DFT results

Task: estimate the r2SCAN meta-GGA result for Zr9Be8PbSi8Bi [P3m1, No. 156].
Answer: density 5.88 g/cm³, energy above competing phases 27 meV/atom, cohesive energy 5.30 eV/atom and states at Fermi level 0.22 per eV per atom

Task: estimate the r2SCAN meta-GGA result for Y3ScO6 [R3, No. 146].
Answer: net magnetic moment 0.00 μB/atom